At the HSEsol level, gamma-selenium(IV) oxide (-3% biaxial strain in the (001) plane, other dimensions held) shows a calculated smallest direct gap of 5.345 eV.
According to B3LYP, triclinic C$_2$H$_7$N$_3$O$_2$ (P$\bar{1}$) (-1.2% biaxial strain in the (010) plane) has a calculated smallest direct gap of 5.492 eV.
According to r2SCAN-L, monoclinic F (fluorine) (C2/m) has a calculated smallest direct gap of 2.948 eV.
At the HSE06 level, trigonal Sn$_3$Pb$_3$S$_4$Se$_2$ (P3m1) (remark: doubtful: the cells may differ in a second way, such as a distortion that only some of them made, so their differences needn't come from the stated change) shows a calculated smallest direct gap of 0.405 eV.